DFT results

## hexagonal BaZnBO₃F (P-6), neutral point defect V_{F}, 28-atom supercell, referenced to the pure elements
SevenNet-0 (machine-learned potential) results
formation energy E_f: 4.5 eV